{"compound": "α-Bi2Mg3", "space_group": "P-3m1", "system": "Cu atom occupying a Mg lattice site (Cu_Mg), 2d site at (1/3, 2/3, 0.37), at the chemical potential limit minimizing the defect formation energy", "method": "r²SCAN+rVV10 with HSE06 band edges", "E_f(q = 0, E_F = E_VBM) [eV]": 0.79, "E_f(q = -1, E_F = E_VBM) [eV]": 0.79}
{"compound": "In2Se5", "space_group": "I4/m", "system": "(101) surface, ending in Se over In, Se and Se, from the bulk band edges", "method": "r²SCAN+rVV10", "CBM depth below vacuum [eV]": 4.29}